First-principles data

ZrSi2 in Cmcm, +3% uniaxial strain along [100], other dimensions held by HSE → computed band gap 0.0 eV [lab value: unstrained ZrSi2 (Cmcm): band gap 0 eV (metallic, no gap)]
Cu$_2$NiAl in Pmm2 by PET-OMat-S (machine-learned potential) (remark: without LO-TO splitting) → highest phonon wavenumber at q = 0 (without LO–TO splitting) 312 cm-1
Sb$_3$AlN$_3$P in P3m1 by SOGGA (remark: doubtful: it relaxed to a cell whose proportions differ from the given one's by over 8%) → E$_f$ 0.1 eV atom⁻¹
AlIrTaLi in F$\bar{4}$3m by r²SCAN → conduction-band effective mass 0.34 mₑ